According to PBEsol, Ag_Ir (site 1 of 3) in orthorhombic La₂Ir₄RhGe₃ in C222, no. 21 (substitution level 1/12) (remark: doubtful: it relaxed to a cell whose proportions differ from the given one's by over 8%) has an energy of substitution of 1.38 eV.
At the HSE06 level, orthorhombic Ag₂CdSiS₂Se₂ (110) in Fmm2, no. 42 (d_slab = 11.3 Å) shows an EA of 4.66 eV.
According to optPBE-vdW, Zr_Hf in monoclinic hafnium digermanide in C2/c, no. 15 (substitution level 1/10) has a density of states within about 0.4 eV of the Fermi energy of 0.289 states/eV per atom.
According to MACE-MPA-0 (machine-learned potential), Mn2FeCoC4 in C2 has an atomic volume of 9.2 A^3/atom.